Simulation summary

Within HSE06 on r2SCAN geometries, a Zn atom (with a share of the trapped electrons; neighbours O at 1.98, 2.06 and 2.10 Å; nearest metal Zn at 2.62 Å; 4.12 Å from the defect) at interstitial H (charge -1; as a hydroxyl; nearest metals Zn at 2.0 Å, In at 2.4 Å, In at 2.7 Å, In at 2.7 Å and In at 3.0 Å) in amorphous oxide of In and Zn in the atomic ratio 1:1 (remark: such values missed their lab check; a learned potential made the glass; metals trap two of the electrons, and in HSE06 such forms are almost never as stable as charge +1) is found to have a ⁶⁷Zn quadrupole coupling constant (C_Q) of -19.6 MHz and an EFG tensor asymmetry of 0.17. Within LAK on r2SCAN geometries, a Zn atom (bonded to 4 O; 3.78 Å from the defect) at interstitial H (charge -1; as H on metal; nearest metals Zn at 1.7 Å, Zn at 1.7 Å, Ga at 3.3 Å, Zn at 3.5 Å and In at 3.7 Å) in InGaZnO4 in a low-density amorphous state at 5.53 g/cm³ (remark: such values missed their lab check; a learned potential made the glass; usually not the lowest form at this charge) is found to have a ⁶⁷Zn quadrupole coupling constant (C_Q) of 29.2 MHz. Within DFT (r2SCAN), a Zn atom (bonded to 4 O; 3.90 Å from the defect) at an O vacancy holding two H (charge +2; as one H on metal and a hydroxyl; the missing O was bonded to 1 In, 1 Ga and 2 Zn; nearest metals In at 2.0 Å, Zn at 2.2 Å, Zn at 2.4 Å, Ga at 2.6 Å and Zn at 3.5 Å) in amorphous In-Ga-Zn-O (In:Ga:Zn = 1:1:2) (remark: such values missed their lab check; a learned potential made the glass; includes a lasting rearrangement of the glass) is found to have a ⁶⁷Zn quadrupole coupling constant (C_Q) of 11.1 MHz and an EFG tensor asymmetry of 0.88. Within HSE06 on r2SCAN geometries, a Zn atom (bonded to 4 O; 3.27 Å from the defect) at interstitial H (charge +1; as a hydroxyl; nearest metals Zn at 2.3 Å, In at 2.5 Å, Zn at 2.7 Å, Zn at 2.7 Å and Zn at 2.8 Å) in amorphous In-Zn oxide (In:Zn = 1:3) (remark: such values missed their lab check; a learned potential made the glass; includes a lasting rearrangement of the glass) is found to have a ⁶⁷Zn quadrupole coupling constant (C_Q) of 27.5 MHz. Within LAK on r2SCAN geometries, a Zn atom (bonded to 4 O at 1.98 to 2.22 Å) in amorphous oxide of Ga and Zn in the atomic ratio 1:2 (pristine, quenched model 1) (remark: such values missed their lab check; a learned potential made the glass) is found to have a ⁶⁷Zn quadrupole coupling constant (C_Q) of 32.0 MHz. A Zn atom (bonded to 5 O; 3.29 Å from the defect) at an O vacancy holding one H (charge +1; as H on metal; the missing O was bonded to 1 Ga and 3 Zn; nearest metals Zn at 1.8 Å, Zn at 1.9 Å, Zn at 2.3 Å, Ga at 2.8 Å and Zn at 3.3 Å) in amorphous In-Ga-Zn-O (In:Ga:Zn = 1:3:6) was studied in DFT (r2SCAN) (remark: such values missed their lab check; a learned potential made the glass), where its ⁶⁷Zn quadrupole coupling constant (C_Q) equals 13.9 MHz and its EFG tensor asymmetry equals 0.69. Within DFT (r2SCAN), a Zn atom (bonded to 4 O; 2.08 Å from the defect) at an O vacancy (charge +2; the missing O was bonded to 4 Zn; nearest metals Zn at 2.0 Å, Zn at 2.1 Å, Zn at 2.2 Å, Zn at 2.8 Å and Zn at 3.3 Å) in amorphous In-Ga-Zn-O (In:Ga:Zn = 1:1:4) (remark: such values missed their lab check; a learned potential made the glass) is found to have a ⁶⁷Zn quadrupole coupling constant (C_Q) of 39.2 MHz and an EFG tensor asymmetry of 0.28. Within DFT (r2SCAN), a Zn atom (bonded to 4 O at 1.96 to 2.06 Å) in amorphous In-Ga-Zn-O (In:Ga:Zn = 2:1:1) (pristine, quenched model 5) (remark: such values missed their lab check; a learned potential made the glass) is found to have a ⁶⁷Zn quadrupole coupling constant (C_Q) of -12.4 MHz and an EFG tensor asymmetry of 0.10. A Zn atom (bonded to 4 O; 3.35 Å from the defect) at an O vacancy (charge 0; the missing O was bonded to 1 In and 3 Zn; nearest metals Zn at 1.6 Å, Zn at 1.7 Å, In at 2.2 Å, Zn at 2.6 Å and Zn at 3.1 Å) in amorphous oxide of In and Zn in the atomic ratio 1:5 was studied in HSE06 on r2SCAN geometries (remark: such values missed their lab check; a learned potential made the glass), where its ⁶⁷Zn quadrupole coupling constant (C_Q) equals 24.6 MHz. Within LAK on r2SCAN geometries, a Zn atom (bonded to 4 O; 2.62 Å from the defect) at an O vacancy (charge +2; the missing O was bonded to 1 Ga and 2 Zn; nearest metals Zn at 2.4 Å, Zn at 2.6 Å, Ga at 2.8 Å, Ga at 3.4 Å and Ga at 3.4 Å) in amorphous In-Ga-Zn-O (In:Ga:Zn = 1:3:2) (remark: such values missed their lab check; a learned potential made the glass) is found to have a ⁶⁷Zn quadrupole coupling constant (C_Q) of -32.2 MHz. A Zn atom (bonded to 4 O; 3.95 Å from the defect) at an O vacancy holding two H (charge +2; as one H on metal and a hydroxyl; the missing O was bonded to 2 In and 2 Ga; nearest metals Ga at 1.8 Å, Ga at 2.2 Å, In at 2.4 Å, In at 2.5 Å and Zn at 3.5 Å) in amorphous In-Ga-Zn-O (In:Ga:Zn = 4:2:3) was studied in LAK on r2SCAN geometries (remark: such values missed their lab check; a learned potential made the glass), where its ⁶⁷Zn quadrupole coupling constant (C_Q) equals 19.8 MHz. Within r2SCAN with semicore states, a Zn atom (bonded to 5 O at 1.97 to 2.24 Å) in amorphous oxide of Ga and Zn in the atomic ratio 1:1 (pristine, quenched model 2) (remark: such values missed their lab check; a learned potential made the glass) is found to have a ⁶⁷Zn quadrupole coupling constant (C_Q) of 24.5 MHz. Within LAK on r2SCAN geometries, a Zn atom (bonded to 4 O at 1.94 to 2.07 Å) in amorphous In-Ga-Zn-O (In:Ga:Zn = 5:1:6) (pristine, quenched model 3) (remark: such values missed their lab check; a learned potential made the glass) is found to have a ⁶⁷Zn quadrupole coupling constant (C_Q) of 15.9 MHz. A Zn atom (bonded to 4 O; to 5 O without the defect; 2.30 Å from the defect) at an O vacancy holding two H (charge +2; as one H on metal and a hydroxyl; the missing O was bonded to 3 In and 1 Ga; nearest metals Ga at 1.8 Å, In at 2.3 Å, In at 2.5 Å, In at 2.5 Å and Ga at 3.6 Å) in amorphous In-Ga-Zn-O (In:Ga:Zn = 2:1:2) was studied in LAK on r2SCAN geometries (remark: such values missed their lab check; a learned potential made the glass), where its ⁶⁷Zn quadrupole coupling constant (C_Q) equals -11.6 MHz. A Zn atom (bonded to 4 O; 3.93 Å from the defect) at an O vacancy (charge +2; the missing O was bonded to 2 In, 1 Ga and 1 Zn; nearest metals In at 2.3 Å, In at 2.3 Å, Zn at 2.5 Å, Ga at 2.9 Å and In at 3.3 Å) in amorphous In-Ga-Zn-O (In:Ga:Zn = 5:1:3) was studied in HSE06 on r2SCAN geometries (remark: such values missed their lab check; a learned potential made the glass; the structure isn't a minimum in HSE06; includes a lasting rearrangement of the glass), where its ⁶⁷Zn quadrupole coupling constant (C_Q) equals 25.5 MHz. Within DFT (r2SCAN), a Zn atom (bonded to 4 O at 1.88 to 2.02 Å) in amorphous oxide of In and Zn in the atomic ratio 2:1 (pristine, quenched model 2) (remark: such values missed their lab check; a learned potential made the glass) is found to have a ⁶⁷Zn quadrupole coupling constant (C_Q) of 18.4 MHz and an EFG tensor asymmetry of 0.87. A Zn atom (bonded to 4 O at 1.89 to 2.01 Å) in amorphous oxide of Ga and Zn in the atomic ratio 1:5 (pristine, quenched model 1) was studied in DFT (r2SCAN) (remark: such values missed their lab check; a learned potential made the glass), where its ⁶⁷Zn quadrupole coupling constant (C_Q) equals -16.2 MHz and its EFG tensor asymmetry equals 0.67. Within LAK on r2SCAN geometries, a Zn atom (bonded to 4 O at 1.94 to 2.06 Å) in amorphous In-Ga-Zn oxide (In:Ga:Zn = 1:2:1) (defect-free, quenched sample 2) (remark: such values missed their lab check; a learned potential made the glass) is found to have a ⁶⁷Zn quadrupole coupling constant (C_Q) of -18.6 MHz. A Zn atom (bonded to 4 O; 2.63 Å from the defect) at interstitial H (charge +1; as a hydroxyl; nearest metals Ga at 2.5 Å, Zn at 2.6 Å, In at 2.7 Å, In at 2.9 Å and In at 3.1 Å) in amorphous In-Ga-Zn-O (In:Ga:Zn = 3:1:1) was studied in DFT (r2SCAN) (remark: such values missed their lab check; a learned potential made the glass), where its ⁶⁷Zn quadrupole coupling constant (C_Q) equals -16.5 MHz and its EFG tensor asymmetry equals 0.65. Within DFT (r2SCAN), a Zn atom (neighbours O at 1.94, 2.03 and 2.03 Å; H at 1.65 Å; nearest metal In at 3.06 Å; 1.65 Å from the defect) at interstitial H (charge -1; as H on metal; nearest metals Zn at 1.7 Å, Zn at 1.7 Å, In at 3.0 Å, In at 3.2 Å and Ga at 3.3 Å) in amorphous In-Ga-Zn-O (In:Ga:Zn = 3:1:2) (remark: such values missed their lab check; a learned potential made the glass; the structure isn't a minimum in HSE06; usually not the lowest form at this charge; includes a lasting rearrangement of the glass) is found to have a ⁶⁷Zn quadrupole coupling constant (C_Q) of -10.7 MHz and an EFG tensor asymmetry of 0.53.